Calculated properties

[BEEF-vdW] Au6LiAg [Cmmm], under uniaxial strain of +1.5% in the [010] direction: density of electronic states g(E) within roughly 0.2 eV on either side of the Fermi level = 0.303 states/eV per atom, energy relative to the unstrained structure = 0.486 meV per atom, uniaxial normal stress (compression negative) = 0.587 GPa
[GGA-PBEsol] Ba3Au2Cu2As4 [P-3m1]: density of electronic states g(E) within roughly 0.4 eV on either side of the Fermi level = 0.433 states/eV per atom
[MEAM (force field)] VNi [P21/m]: Hill shear modulus = 94.11 GPa, VRH Young's modulus = 243.2 GPa, Poisson's ratio from the Hill-averaged bulk and shear moduli = 0.292, speed of sound (longitudinal, polycrystalline) = 6.622 km/s, transverse wave speed c_T in a polycrystalline solid = 3.587 km/s, Debye temperature (elastic) = 514.2 K
[HSE03] LaIrGa5 [P4/mmm] (remark: without LO-TO splitting): maximum zone-center phonon frequency (no LO-TO splitting) = 226 cm^-1
[GGA-PBEsol] Ca2SeS2 [C2/m]: softest optical mode frequency at q = 0 (negative if unstable) = 87.79 cm^-1
[GGA-PBEsol] GaAlSb2 [I-42d]: formation energy from the elements = -0.12 eV per atom
[rSCAN] Rb2MnCl4Br2 [I4/mmm], on the lattice of K2MnCl4Br2: net spin moment = 0.33 μ_B/atom
[vdW-DF-cx] W4S6TeSe [Cm]: conduction-band effective mass = 0.54 mₑ